DFT results

## La2Au2Ga3 (C2/m)
r²SCAN results
unscreened Drude plasma energy: 3.89 eV
smallest principal value of unscreened ħω_p: 3.74 eV
lowest plasmon frequency: 12.62 eV
Q_LSP (−ε′/ε″) at 633 nm: 0.18
solar absorptance at zero transmittance: 39 %
visible light transmission (VLT) through a 10 nm film: 23 %

## YbMn(PO4)2 (P-1, #2)
r²SCAN+U shifted to the HSE06 gap results
long-wavelength refractive index: 1.77
clamped-ion dielectric permittivity ε(∞): 3.14
refractive index n (λ = 589 nm): 1.81
birefringence Δn at long wavelengths: 0.141
double refraction for 589 nm light: 0.179
Abbe number (ν_d): 20

## vanadium molybdenum silicide (V5Mo5Si6) (Amm2, #38)
r²SCAN results
average QTAIM atomic volume of V: 9.8 Å^3
average QTAIM atomic volume of Mo: 15.6 Å^3
average QTAIM atomic volume of Si: 14.9 Å^3

## MgIn3Bi2 intermetallic (I4_1/amd, #141)
r²SCAN+rVV10 results
Mg-site V_zz: -0.18 ×10²¹ V/m²
EFG asymmetry (Mg): 0.00
magnitude of the Mg quadrupole coupling constant: 0.850 MHz
highest NQR transition frequency for Mg: 0.255 MHz
Bi-site V_zz: 23.8 ×10²¹ V/m²
EFG asymmetry (Bi): 0.86

## bismuth gold sulfide (BiAuS2) (Cm, #8)
r²SCAN+rVV10 results
average QTAIM atomic volume of Bi: 23.2 Å^3
average QTAIM atomic volume of Au: 24.3 Å^3
average QTAIM atomic volume of S: 24.9 Å^3

## MgNbRuRh intermetallic (F-43m, #216)
r²SCAN results
λ at the reflectance dip: 610 nm
reflectivity at the dip: 50 %

## Zr2NbPt intermetallic (Ama2, #40)
r²SCAN results
width of the hyperbolic frequency range: 0.00 eV
average imaginary part of the interband relative permittivity (800–2500 nm): 55

## rubidium thallium calcium iodide (RbTlCaI4) (I4mm, #107)
r²SCAN+rVV10 results
formation energy relative to the convex hull: 96 meV/atom
energy of cohesion: 3.01 eV per atom
theoretical density: 4.33 g/cm3
ΔH_f (incl. SOC): -1.371 eV per atom

## lithium thorium tin chloride (Li2ThSnCl8) (P-1, #2)
r²SCAN+rVV10 results
Th 6d orbital occupancy per atom: 2.0
Th 5f orbital occupancy per atom: 0.6
centre of gravity of the occupied Th 5f states with respect to the top of the valence band: -2.21 eV
Sn 5s orbital occupancy per atom: 2.0
centre of gravity of the occupied Sn 5s states with respect to the top of the valence band: -4.32 eV
Sn 5p orbital occupancy per atom: 1.2

## Mg4AgGa2 (Cmmm)
r²SCAN results
Drude plasma energy ħΩ_p: 6.51 eV
v_F,rms: 10.4 ×10⁵ m/s
resistivity–mean free path product (ρλ): 12.6 ×10⁻¹⁶ Ω m²
minimum plasma energy ħω_p: 5.73 eV
ω_p,max: 7.50 eV
resistivity–mean free path product along the best axis: 10.6 ×10⁻¹⁶ Ω m²

## potassium lead chromium oxide (K2PbCr2O8) (R-3m, #166)
r²SCAN results
energy spacing of the two uppermost valence bands: 0.22 eV

## ScMnRh2 intermetallic (P4/mmm, #123)
r²SCAN results
Sc-site V_zz: -0.52 ×10²¹ V/m²
EFG asymmetry (Sc): 0.00
magnitude of the Sc quadrupole coupling constant: 2.79 MHz
highest NQR transition frequency for Sc: 0.598 MHz
Mn-site V_zz: 0.46 ×10²¹ V/m²
EFG asymmetry (Mn): 0.00

## NiSeO2 (P1, #1)
r²SCAN+U results
B/G: 1.86
longitudinal sound velocity v_L: 4.01 km s⁻¹
v_t: 2.25 km s⁻¹
average sound velocity: 2.50 km s⁻¹
Debye temperature T_D: 303 K
minimum lattice thermal conductivity κ_min: 0.79 W/(m K)

## orthorhombic LiO2
r²SCAN results
conduction-band effective mass: 3.30 m0

## potassium palladium antimonide (KPd2Sb2) (C2/m, #12)
r²SCAN+rVV10 results
density of electronic states at ε_F: 0.35 per eV per atom

## silver manganese zirconium sulfide (AgMnZrS4) (Imma, #74)
r²SCAN shifted to the HSE06 gap results
long-wavelength refractive index: 3.53
clamped-ion dielectric permittivity ε(∞): 12.4
refractive index n (λ = 589 nm): 3.15
birefringence Δn at long wavelengths: 0.191
double refraction for 589 nm light: 0.898
absorption threshold for vertical transitions at α = 1 μm⁻¹: 0.93 eV